First-principles data

Within Stillinger-Weber (force field), a 2D sheet of WMoS₄ (uniaxially strained by +3.2% along a shortest lattice vector) (remark: without LO-TO splitting) is found to have a maximum zone-center phonon frequency (no LO-TO splitting) of 498 cm⁻¹.
ZnAl2Se4 in I-4 (-3% uniaxial strain along [001]) was studied in DFT-LDA, where its lowest q = 0 optical phonon frequency ν_opt (minus sign if imaginary) equals 83.98 cm⁻¹.
Al4MgZnO8 in F-43m (+2% biaxial strain in the (111) plane) was studied in rigid-ion Morse (force field), where its strain-induced change in total energy equals 9.543 meV/atom and its average in-plane stress (tensile positive) equals 7.980 GPa.
Within DFT (PBE), KRbSeBr6 in P42/mmc (remark: doubtful) is found to have a directional harmonic mean hole mass ⟨1/mh*⟩⁻¹ of 1.210 m_e.